Calculated properties

The reaction MoCl5 → MoCl5* (between the inhibitors) at a full inhibitor layer of 1,2-ethanedithiol (bound by ethanedithiol → C2H5S2* + ½ H2; 3.4 per nm²) on bare TiN(100) (1.78 nm² cell) was studied in r2SCAN+rVV10 (remark: not checked against measurements; its electronic state is in doubt; the adsorbed precursor is ionized, so this holds only at about one per cell; the inhibitors move aside, over an unknown barrier; the reference layer relaxed to a lower form; the top may be a constrained point on the way into the layer), where its Ea from the adsorbed state equals 0.41 eV.
Within r2SCAN+rVV10, the reaction Ru(cymene)(chd·H)* + H2 → RuH(cymene)* + chd·H2 on hydroxylated monoclinic ZrO2(-111), with 4.5 bridging OH per nm², carrying the product of O-H* + Ru(cymene)(chd) → O-Ru(cymene)(chd·H)* (1.33 nm² cell) (remark: not checked against measurements; a lower path may exist) is found to have an Ea from the adsorbed state of 0.80 eV and a ΔETS (vs. separated reactants) of 0.68 eV.
Tetrakis(dimethylamido)hafnium adsorbed on a full inhibitor layer of butyltrihydroxysilane (bound by Si(nBu)(OH)3 → SiC4H11O3* + ½ H2; 5.4 per nm²) on pristine W(110) (1.48 nm² cell) was studied in optB88-vdW//r2SCAN+rVV10 (remark: not checked against measurements), where its energy of molecular adsorption, with negative values meaning bound equals -0.77 eV.
Si(NCO)4 adsorbed on a full inhibitor layer of butanethiol (bound by BuSH → C4H9S* + ½ H2; 6.1 per nm²), less one molecule per cell, on pristine Cu(111) (1.48 nm² cell) was studied in optB88-vdW//r2SCAN+rVV10 (remark: not checked against measurements), where its energy of molecular adsorption, with negative values meaning bound equals -0.95 eV.
The reaction Mo(CO)6 → Mo(CO)5* + CO on α-cristobalite SiO2(101) with 4.9 single silanols per nm² (1.63 nm² cell) was studied in r2SCAN+rVV10, where its q_Bader of the reacting O atom at the transition state equals -1.46 e, its q_Bader of the reacting Mo atom at the transition state equals 1.46 e and its q_Bader of the reacting C atom at the transition state equals 1.13 e.
The reaction Si-H* + Ru(EtCp)2 → Si-Ru(EtCp)* + EtCpH (Ru(EtCp)2 = bis(ethylcyclopentadienyl)ruthenium) on Si-H/NH-terminated β-Si3N4(0001) (6.0 and 6.0 nm⁻², respectively) (1.50 nm² cell) was studied in optB88-vdW//r2SCAN+rVV10 (remark: r2SCAN+rVV10 missed its lab check on barriers), where its Ea from the adsorbed state equals 2.59 eV and its ΔETS (vs. separated reactants) equals 1.66 eV.
The reaction MoO2Cl2 → MoOCl2* + O* at a full inhibitor layer of butanethiol (bound by BuSH → C4H9S* + ½ H2; 6.5 per nm²), less one molecule per cell, on clean NiAl(110) surface (0.92 nm² cell, gas at 10 Pa) was studied in transition-state theory on rev-vdW-DF2//r2SCAN+rVV10 (remark: not checked against measurements; from a constrained structure, not a true saddle; the adsorbed precursor is ionized, so this holds only at about one per cell; the inhibitors move aside, over an unknown barrier; the rate leaves out the wait in a deeper state, so may be far too fast; the reference layer relaxed to a lower form; the top may be a constrained point on the way into the layer; with estimated vibrations), where its common logarithm of the net per-site reaction rate in s⁻¹ at 250 °C, competition from other reactions ignored equals -3.8, its common logarithm of the net per-site reaction rate in s⁻¹ at 400 °C, competition from other reactions ignored equals -3.0 and its common logarithm of the net per-site reaction rate in s⁻¹ at 550 °C, competition from other reactions ignored equals -2.5.
The reaction Hf(NMe2)4 → HfC8H24N4(H)* (in which the surface's O-H bond parts, with what it took from the surface in brackets; Hf(NMe2)4 = tetrakis(dimethylamido)hafnium) at a full inhibitor layer of octylphosphonic acid (bound by OctPO3H2 + OH* → PC8H17O3* + H* + H2O; 5.0 per nm²) on amorphous HfO2 with 6.7 OH per nm² (1.19 nm² cell, gas at 10 Pa) was studied in transition-state theory on r2SCAN+rVV10 (remark: not checked against measurements; from a constrained structure, not a true saddle; one patch of a glass that a learned potential made; the final products' energy is unknown; the reference layer relaxed to a lower form; with estimated vibrations), where its common logarithm of the net per-site reaction rate in s⁻¹ at 150 °C, competition from other reactions ignored equals -115.1, its common logarithm of the net per-site reaction rate in s⁻¹ at 250 °C, competition from other reactions ignored equals -94.2 and its common logarithm of the net per-site reaction rate in s⁻¹ at 350 °C, competition from other reactions ignored equals -79.9.
Within optB88-vdW//r2SCAN+rVV10, the reaction C2H5O* + H2 → EtOH + H* at a full inhibitor layer of ethanol (bound by EtOH + OH* → C2H5O* + H2O; 3.4 per nm²) on a-WO3 with 4.1 OH/nm² (W native oxide model) (1.46 nm² cell) (remark: r2SCAN+rVV10 missed its lab check on layers' densities and losses; one patch of a glass that a learned potential made) is found to have an Ea from the adsorbed state of 2.06 eV, a ΔETS (vs. separated reactants) of 1.92 eV, a final-state energy with products adsorbed, relative to reactants at infinite separation of 1.06 eV, a ΔE, separated reactants → separated products of 1.27 eV and a byproduct desorption energy, E_des of 0.21 eV.
Within transition-state theory on rev-vdW-DF2//r2SCAN+rVV10, HfCl4 adsorbed on a full inhibitor layer of acetone (bound by acetone → C3H5O* + ½ H2; 4.4 per nm²) on pristine Ru(0001) (1.57 nm² cell, gas at 10 Pa) (remark: not checked against measurements; it binds more strongly between the inhibitors; rates may be too high at low temperature; the inhibitors move aside, over an unknown barrier; with estimated vibrations) is found to have a log10 of the equilibrium site occupancy (fraction of sites) by the intact molecule at 250 °C, neglecting reactions of -8.8.
The reaction RuCpEt(CO)2 → Ru(C5H5)(CO)2* + Et* (RuCpEt(CO)2 = dicarbonyl(cyclopentadienyl)(ethyl)ruthenium) on bare cubic TaN(100), distorted (1.54 nm² cell) was studied in RPBE//r2SCAN+rVV10 (remark: r2SCAN+rVV10 missed its lab check on barriers; a structure isn't fully relaxed; its electronic state is in doubt; the ideal slab's distortion is peculiar to this cell), where its Ea from the adsorbed state equals 0.71 eV and its ΔETS (vs. separated reactants) equals 0.18 eV.
The reaction Ru(tmm)(CO)3 → RuC7H6O3* (in which the surface's O-H bond parts; Ru(tmm)(CO)3 = tricarbonyl(trimethylenemethane)ruthenium) at a full inhibitor layer of butanethiol (bound by BuSH + OH* → C4H9S* + H2O; 5.8 per nm²), less one molecule per cell, on hydroxylated hexagonal La2O3(0001), with 10.0 OH per nm² (1.20 nm² cell) was studied in r2SCAN+rVV10 (remark: not checked against measurements; other bonds change too; the slab has a lower form; the surface has many forms, and lower ones may exist), where its final-state energy with products adsorbed, relative to reactants at infinite separation equals 1.44 eV.
The reaction Ru(tmm)(CO)3 → C7H5O3Ru* + H* (by C-H scission; Ru(tmm)(CO)3 = tricarbonyl(trimethylenemethane)ruthenium) at a full inhibitor layer of butylphosphonic acid (bound by BuPO3H2 → PC4H10O3* + ½ H2; 5.4 per nm²) on pristine Co(0001) (1.47 nm² cell, gas at 10 Pa) was studied in transition-state theory on optB88-vdW//r2SCAN+rVV10 (remark: not checked against measurements; from a constrained structure, not a true saddle; the final products' energy is unknown; the inhibitors move aside, over an unknown barrier; with estimated vibrations), where its common logarithm of the net per-site reaction rate in s⁻¹ at 150 °C, competition from other reactions ignored equals -91.1, its common logarithm of the net per-site reaction rate in s⁻¹ at 250 °C, competition from other reactions ignored equals -74.0 and its common logarithm of the net per-site reaction rate in s⁻¹ at 350 °C, competition from other reactions ignored equals -62.3.
Within r2SCAN+rVV10, the reaction O-H* + Hf(MeCp)2Me(OMe) → O-Hf(MeCp)2Me* + MeOH (Hf(MeCp)2Me(OMe) = methoxo(methyl)bis(methylcyclopentadienyl)hafnium) on OH/4H-SiC(0001) (one OH on every first-layer Si) (0.98 nm² cell) (remark: this method missed its lab check on barriers; on the hexagonally stacked one of this polytype's two terraces) is found to have an Ea from the adsorbed state of 1.61 eV and a ΔETS (vs. separated reactants) of 0.79 eV.